formula & symmetry & method & result & experiment \\
\hline
Cu$_3$Ti$_3$S$_8$ & R-3m & r2SCAN & volumetric mass density 3.97 g/cc; energy relative to competing phases 10 meV atom⁻¹; cohesive energy (E$_{coh}$) 4.60 eV/atom; electronic DOS g(E$_F$) 0.37 per eV per atom & - \\
Ga$_4$SnSb$_2$Se (211) & I-42m & r2SCAN+rVV10 & E$_{surf}$ 0.67 J/m^2 & - \\
P2O5 & Fdd2 & AFQMC on cohesion (with the RPA's size correction) & AFQMC cohesive energy 5.07 eV/atom; fraction of the cohesive energy due to electron correlation 42 % & P4O10 (amorphous): cohesive energy = 1626.8 kcal/mol (atomization enthalpy at 298 K, thermochemical enthalpies) \\
Ruddlesden-Popper Sr$_2$TiO$_4$ (001) & - & r2SCAN & E$_{surf}$ 0.76 J/m^2 & - \\